Computed values

compound; symmetry; expt.; theory; remark; ΔHf [eV atom⁻¹]
GaB2N2P; Amm2; -; DFT (LDA); doubtful: it includes the strain energy of another functional's geometry; -0.4
AlGaN2; Pmc2_1, No. 26; -; PET-OMAD-S (machine-learned potential); -; -1.1
rock-salt SiC; Fm-3m; SiC (phase not stated): formation enthalpy -66.98 kJ/mol (298 K); rVV10; -; 0.6
InSe4Ta; Cmmm, No. 65; -; MACE-MPA-0 (machine-learned potential); -; -0.5